Calculated properties

According to r2SCAN with HSE06 band edges, Hᵢ in monoclinic BaY₄Si₅O₁₇ in #11 has a transition level above valence band (+1/-1) of 4.32 eV and a transition level below conduction band (+1/-1) of 2.32 eV.

According to HSE06, a nearest-neighbor Mg_{Hf}–Ta_{Hf} pair in monoclinic hafnium oxide (remark: the host may rearrange around Mg_Hf–Ta_Hf(+1)) has a metastable transition level above valence band (+1/0) of 1.40 eV and a metastable transition level below conduction band (+1/0) of 4.28 eV.